DFT results

[HSE06 on r2SCAN geometries] a-InGaZnO4 at a low density of 5.53 g/cm³, O vacancy holding one H (charge 0; as H on metal; the missing O was bonded to 2 In and 1 Ga; nearest metals Ga at 1.7 Å, In at 2.6 Å, Ga at 2.9 Å, Zn at 3.2 Å and Ga at 3.5 Å) (remark: not checked against measurements; a learned potential made the glass; it may ionize in a larger cell; this form is never the stable one in HSE06): standard deviation of the whole ESR pattern from In, Ga and H hyperfine splittings = 549.7 mT, standard deviation of the whole ESR pattern from In, Ga and H hyperfine splittings (without the nucleus that adds most) = 38.9 mT, participation ratio of the spin (as a share of a cell of about 170 atoms) = 0.040
[r2SCAN meta-GGA] amorphous multicomponent oxide with In, Ga and Zn cations in a mole ratio of 1:2:1, O vacancy holding one H (charge 0; as H on metal; the missing O was bonded to 1 In, 1 Ga and 1 Zn; nearest metals Ga at 1.8 Å, In at 2.1 Å, Zn at 2.5 Å, Ga at 2.9 Å and Zn at 3.1 Å) (remark: not checked against measurements; a learned potential made the glass; it may ionize in a larger cell; this form is never the stable one in HSE06): standard deviation of the whole ESR pattern from In, Ga and H hyperfine splittings = 224.4 mT, standard deviation of the whole ESR pattern from In, Ga and H hyperfine splittings (without the nucleus that adds most) = 55.4 mT, participation ratio of the spin (as a share of a cell of about 170 atoms) = 0.059
[LAK on r2SCAN geometries] amorphous In-Ga-Zn oxide (In:Ga:Zn = 1:1:4), interstitial H (charge 0; as H on metal; nearest metals Zn at 1.8 Å, Zn at 1.8 Å, Ga at 3.1 Å, In at 3.1 Å and Zn at 3.2 Å) (remark: not checked against measurements; a learned potential made the glass; the structure isn't a minimum in HSE06; this form is never the stable one in HSE06): standard deviation of the whole ESR pattern from In, Ga and H hyperfine splittings = 13.8 mT, standard deviation of the whole ESR pattern from In, Ga and H hyperfine splittings (without the nucleus that adds most) = 6.7 mT, participation ratio of the spin (as a share of a cell of about 160 atoms) = 0.046
[r2SCAN meta-GGA] amorphous Ga-Zn oxide (Ga:Zn = 5:1), O vacancy (charge +1; the missing O was bonded to 2 Ga and 1 Zn; nearest metals Ga at 1.9 Å, Ga at 2.0 Å, Zn at 2.5 Å, Ga at 3.0 Å and Ga at 3.2 Å) (remark: not checked against measurements; a learned potential made the glass; this form is never the stable one in HSE06): standard deviation of the whole ESR pattern from In, Ga and H hyperfine splittings = 80.8 mT, standard deviation of the whole ESR pattern from In, Ga and H hyperfine splittings (without the nucleus that adds most) = 16.7 mT, participation ratio of the spin (as a share of a cell of about 170 atoms) = 0.039
[LAK on r2SCAN geometries] amorphous Ga-Zn oxide (Ga:Zn = 1:5), O vacancy (charge +1; the missing O was bonded to 1 Ga and 2 Zn; nearest metals Ga at 1.8 Å, Zn at 2.0 Å, Zn at 2.7 Å, Zn at 2.8 Å and Zn at 2.8 Å) (remark: not checked against measurements; a learned potential made the glass; this form is never the stable one in HSE06): standard deviation of the whole ESR pattern from In, Ga and H hyperfine splittings = 75.7 mT, standard deviation of the whole ESR pattern from In, Ga and H hyperfine splittings (without the nucleus that adds most) = 1.0 mT, participation ratio of the spin (as a share of a cell of about 150 atoms) = 0.045
[LAK on r2SCAN geometries] Ga2O3 (amorphous), interstitial H (charge 0; as H on metal; nearest metals Ga at 1.8 Å, Ga at 2.2 Å, Ga at 2.6 Å, Ga at 2.8 Å and Ga at 3.4 Å) (remark: not checked against measurements; a learned potential made the glass; this form is never the stable one in HSE06): standard deviation of the whole ESR pattern from In, Ga and H hyperfine splittings = 19.5 mT, standard deviation of the whole ESR pattern from In, Ga and H hyperfine splittings (without the nucleus that adds most) = 9.6 mT, participation ratio of the spin (as a share of a cell of about 180 atoms) = 0.019
[r2SCAN meta-GGA] amorphous multicomponent oxide with In, Ga and Zn cations in a mole ratio of 2:1:2, O vacancy (charge +1; the missing O was bonded to 1 In and 2 Ga; nearest metals Ga at 1.6 Å, Ga at 2.0 Å, In at 2.5 Å, Zn at 3.4 Å and Zn at 3.5 Å) (remark: not checked against measurements; a learned potential made the glass; the structure isn't a minimum in HSE06; it may ionize in a larger cell; this form is never the stable one in HSE06): standard deviation of the whole ESR pattern from In, Ga and H hyperfine splittings = 109.2 mT, standard deviation of the whole ESR pattern from In, Ga and H hyperfine splittings (without the nucleus that adds most) = 14.8 mT, participation ratio of the spin (as a share of a cell of about 160 atoms) = 0.030
[HSE06 on r2SCAN geometries] amorphous multicomponent oxide with In, Ga and Zn cations in a mole ratio of 2:1:3, O vacancy (charge +1; the missing O was bonded to 1 In, 1 Ga and 1 Zn; nearest metals Ga at 2.0 Å, Zn at 2.2 Å, In at 2.3 Å, In at 2.9 Å and Zn at 3.2 Å) (remark: not checked against measurements; a learned potential made the glass; this form is never the stable one in HSE06): standard deviation of the whole ESR pattern from In, Ga and H hyperfine splittings = 66.7 mT, standard deviation of the whole ESR pattern from In, Ga and H hyperfine splittings (without the nucleus that adds most) = 25.1 mT, participation ratio of the spin (as a share of a cell of about 160 atoms) = 0.043